Computed values

With r2SCAN+rVV10, we obtain for SnSr2SbS5 in Cmc2_1 a Drude plasma energy ħΩ_p of 2.33 eV, an rms band velocity at the Fermi level of 5.01 ×10⁵ m/s, a ρλ of 55.7 ×10⁻¹⁶ Ω m², a ħω_p,min of 0.26 eV, a maximum plasma energy ħω_p of 3.95 eV and a best-axis ρλ of 20.3 ×10⁻¹⁶ Ω m².
Calculations on GaSnO2F in P4mm with DFT-r2SCAN yield an electron effective mass m* of 0.50 mₑ.